1. Al2AgBa2O6 (C2/m): r2SCAN meta-GGA ⟨dNN⟩ (Al site, 3-fold coordination) 1.756 Å